Simulation summary

In5As2Sb3 (space group Imm2), -1.5% biaxial strain in the (001) plane by LDA => volume per atom 31.0 Å^3/atom
GaInBP3 (space group P3m1), ε_[0001] = -3%, uniaxial by AM05 => elastic strain energy 10.38 meV atom⁻¹, uniaxial stress (tension positive) -5.801 GPa
PdNi5Mg3Sb3 (space group Imm2) by PBEsol => bulk modulus K 121 GPa
NbTaAu2Ag4Se3S5 (space group Pm) by r2SCAN => ρ 5.560 g/cc, average distance from each atom to its closest neighbor 2.432 Å, length of lattice vector a 5.926 Å, cell length b 8.851 Å, lattice parameter c 8.523 Å, cell angle beta (conventional cell) 90.90 °